DFT results

- D022 niobium trialuminide, uniaxial strain ε = +2.4% along [001]: DFT (r2SCAN) mean atomic volume 16.0 Å³ per atom